DFT results

When the (001) surface of B20 RhGe in P213 (7.3 Å film) is calculated with GGA-PBEsol, the density of states within about 0.2 eV of the Fermi level is 0.603 states/eV per atom.
When the (010) surface of Ti2CN in C2/m (7.5 Å film) is calculated with r²SCAN, the density of states within about 0.2 eV of the Fermi level is 0.349 states/eV per atom.
We ran r²SCAN on a (100) slab of Lu₂Pd₂In (thickness ≈ 8 Å, indices referred to the ordered cell, Sc substituted for the outermost Lu) (remark: doubtful) and found that its density of states within about 0.2 eV of the Fermi level is 0.597 states/eV per atom.
When a (100) film of BaAl4 (about 9 Å thick, with In for the outermost Al) is calculated with GGA-PBE, the density of states within about 0.2 eV of the Fermi level is 0.446 states/eV per atom.
When a (010) slab of NiGe (thickness ≈ 10 Å, Pt substituted for the outermost Ni) is calculated with DFT-LDA, the density of states within about 0.2 eV of the Fermi level is 0.347 states/eV per atom.
When HfTiN in Pmn2₁, no. 31 is calculated with PW91, the density of states within about 0.2 eV of the Fermi level is 0.474 states/eV per atom.
We ran DFT-LDA on ZrTi₂N₃(010) surface in Immm, no. 71 (4.4 Å slab) and found that its density of states within about 0.2 eV of the Fermi level is 0.520 states/eV per atom.
We ran DFT-LDA on Sr2CuO2Br2 in I4/mmm (remark: doubtful: it relaxed to a cell whose proportions differ from the given one's by over 8%) and found that its density of states within about 0.2 eV of the Fermi level is 0.139 states/eV per atom.
We ran DFT-LDA on Co2ZrSi2 in I4/mmm and found that its density of states within about 0.2 eV of the Fermi level is 0.517 states/eV per atom.
When antifluorite Mg₂Sn(110) surface (7.1 Å slab) is calculated with GGA-PBEsol, the density of states within about 0.2 eV of the Fermi level is 0.249 states/eV per atom.
When WMo₂ in Fmmm, no. 69 is calculated with GGA-PBE, the density of states within about 0.2 eV of the Fermi level is 0.549 states/eV per atom and the mean Fermi velocity is 7.535 10⁵ m/s.
When a (311) film of Pd (about 10 Å thick, with Co for the outermost Pd) is calculated with GGA-PBE, the density of states within about 0.2 eV of the Fermi level is 1.401 states/eV per atom, the spin polarisation near the Fermi level is -59.65 % and the largest spin moment on one atom is 2.153 μB.
When Ti₂CoAl₃ in P4mm, no. 99 is calculated with GGA-PBE, the density of states within about 0.2 eV of the Fermi level is 0.810 states/eV per atom.
When Al₂Cu(100) surface in C2/m, no. 12 (13.4 Å slab) is calculated with r²SCAN, the density of states within about 0.2 eV of the Fermi level is 0.328 states/eV per atom.
When Sn3Si in P3m1 is calculated with PBE+D3(BJ), the density of states within about 0.2 eV of the Fermi level is 0.088 states/eV per atom.
When AlBNSb in R3m, no. 160 is calculated with GGA-PBEsol, the density of states within about 0.2 eV of the Fermi level is 0.144 states/eV per atom and the mean Fermi velocity is 5.372 10⁵ m/s.